Simulation summary

HSEsol run on Ni₃Ir₃Ge₂Si₂ (Cm) finished: calculated band gap = 0.0 eV
PBEsol run on Ti₂O (P4₂/mnm), at the lattice parameters of Zr₂O finished: calculated band gap = 0.0 eV